ScCuSi (Pnma) was studied in r2SCAN+rVV10, for the best-conducting or the mean polarisation, where its energy of the first plasmon for the polarisation of highest conductivity or averaged over polarisations equals 16.77 eV.
hexagonal Y2PtAs2 (P6_3mc) was studied in r2SCAN, for the best-conducting or the mean polarisation, where its energy of the first plasmon for the polarisation of highest conductivity or averaged over polarisations equals 16.39 eV.
tetragonal BaI2F (P4/nmm) was studied in r2SCAN, for the best-conducting or the mean polarisation, where its energy of the first plasmon for the polarisation of highest conductivity or averaged over polarisations equals 2.64 eV.
Within r2SCAN, for the best-conducting or the mean polarisation, tetragonal BaIn2Pb2 (I4/mmm) is found to have an energy of the first plasmon for the polarisation of highest conductivity or averaged over polarisations of 10.05 eV.